Computed values

GGA-PBEsol run on Ca3MgGe8O20 [Pm] (remark: doubtful) finished: hole conductivity effective mass (directional harmonic mean) = 2.645 mₑ
r²SCAN run on InGaAl2P2Sb2 [Cm, No. 8] finished: hole conductivity effective mass (directional harmonic mean) = 0.241 mₑ, highest phonon frequency at q = 0 for the cell used in the calculation = 373.7 cm⁻¹, energy relative to the composition-weighted average of GaAlPSb and InAlPSb in their Cm forms = 25.69 meV atom⁻¹
GGA-PBEsol run on Li4Tl2Al2Se3S5 [P1] finished: hole conductivity effective mass (directional harmonic mean) = 0.540 mₑ, energy relative to the composition-weighted average of Li2TlAlSe4 and Li2TlAlS4 in their I-4 forms = 2.173 meV atom⁻¹
r2SCAN+rVV10 run on AgCuF6 [R-3, No. 148] (remark: doubtful) finished: hole conductivity effective mass (directional harmonic mean) = 1.360 mₑ
r²SCAN run on zincblende beryllium selenide [F-43m, No. 216] finished: hole conductivity effective mass (directional harmonic mean) = 0.369 mₑ
r2SCAN+D3(BJ) run on Ge3AsP2 [C2/m, No. 12], two-dimensional structure, 2-layer stack finished: hole conductivity effective mass (directional harmonic mean) = 1.175 mₑ
GGA-PBEsol run on Pb3Cd2S5 [C2/m] finished: hole conductivity effective mass (directional harmonic mean) = 0.256 mₑ
mBEEF run on Al6AsSb5 [C2, No. 5] finished: hole conductivity effective mass (directional harmonic mean) = 0.221 mₑ
PBEsol+D3 run on KNaSrCaBr6 [R3, No. 146] finished: hole conductivity effective mass (directional harmonic mean) = 0.922 mₑ, energy relative to the composition-weighted average of KNaSr2Br6 and KNaCa2Br6 in their R3 forms = 4.329 meV atom⁻¹
r²SCAN run on RbAg2AuSe2 [C2/m, No. 12] finished: hole conductivity effective mass (directional harmonic mean) = 0.533 mₑ, modulus of rigidity (Hill average) = 8.01 GPa, Young's modulus (Voigt–Reuss–Hill average) = 20.22 GPa, energy relative to the composition-weighted average of RbAg3Se2 and RbAu3Se2 in their P-3m1 forms = -15.72 meV atom⁻¹, ν_VRH = 0.262, longitudinal wave velocity of the polycrystalline aggregate = 2.049 km s⁻¹
HSE06+D3(BJ) run on Ca2HgBr6 [C2/m, No. 12] (remark: doubtful) finished: hole conductivity effective mass (directional harmonic mean) = 1.109 mₑ
optPBE-vdW run on BeHg2S3 [Cmc21, No. 36] finished: hole conductivity effective mass (directional harmonic mean) = 0.300 mₑ